First-principles data

* diamond cubic Si (Fd-3m), Al on Si's site next to interstitial C, charge -1: r²SCAN (remark: such values missed their lab check; one k-point can split like atoms by about 0.3 eV; the frozen core may make Si's shifts 10 to 20% too large) Si 2p EB(defective) − EB(pristine) in the initial-state picture for an atom 1.1 Å from the defect centre -0.24 eV, Si 2p EB(defective) − EB(pristine) in the initial-state picture for an atom 1.6 Å from the defect centre -0.19 eV, initial-state contribution to the Si 2p XPS binding-energy shift from the pristine crystal, averaged over 2 atoms 3.0 Å from the defect centre -0.33 eV, initial-state contribution to the Si 2p XPS binding-energy shift from the pristine crystal, averaged over 2 atoms 3.3 Å from the defect centre -0.36 eV, initial-state contribution to the Si 2p XPS binding-energy shift from the pristine crystal, averaged over 2 atoms 3.5 Å from the defect centre -0.75 eV, Si 2p EB(defective) − EB(pristine) in the initial-state picture for an atom 3.7 Å from the defect centre -0.48 eV